{"formula": "PbGeTe₂", "sg": "Pm, no. 6", "xc": "r2SCAN+rVV10", "density [g/cm^3]": 6.91, "energy above the convex hull of competing phases [meV atom⁻¹]": 55, "energy of cohesion [eV per atom]": 3.25}
{"formula": "W₆O₁₅N", "sg": "Cm, no. 8", "xc": "DFT (r2SCAN)", "polarization-dependent reflectance difference (555 nm) [points]": 47}
{"formula": "Sn₄Tl (011̄2)", "sg": "R3̄m, no. 166", "xc": "DFT (r2SCAN)", "surface energy per unit area [J m⁻²]": 0.39}
{"formula": "V₂TiSr₃O₉", "sg": "P3̄m1, no. 164", "xc": "DFT (r2SCAN)", "remark": "the magnetic order is undecided", "maximum on-site magnetic moment [Bohr magnetons]": 0.77, "saturation magnetization [T]": 0.00, "abs(P(E_F)) [%]": 0.00, "energy advantage of parallel spin alignment over the best alternative arrangement [meV per magnetic atom]": -3}
{"formula": "SnTiZr₄O₁₂ (1 0 2)", "sg": "P2₁, no. 4", "xc": "DFT (r2SCAN)", "surface energy per unit area [J m⁻²]": 1.31}
{"formula": "SiO₂", "sg": "C2, no. 5", "measured": "SiO2 (amorphous, fused silica): density 2.21 g/cm³ (298 K); SiO2 (phase not stated): cohesive energy 6.43 eV per atom (heats of formation)", "xc": "DFT (r2SCAN)", "density [g/cm^3]": 2.20, "energy of cohesion [eV per atom]": 6.46}
{"formula": "NiCo (1 1 0)", "sg": "Pm3̄m, no. 221", "xc": "DFT (r2SCAN)", "remark": "perhaps lowered by a distortion", "surface energy per unit area [J m⁻²]": 2.15}
{"formula": "Au₃Cu₂K", "sg": "P6/mmm, no. 191", "xc": "DFT (r2SCAN)", "density [g/cm^3]": 10.97, "energy above the convex hull of competing phases [meV atom⁻¹]": 45, "energy of cohesion [eV per atom]": 3.30, "total DOS at the Fermi energy [per eV per atom]": 0.27}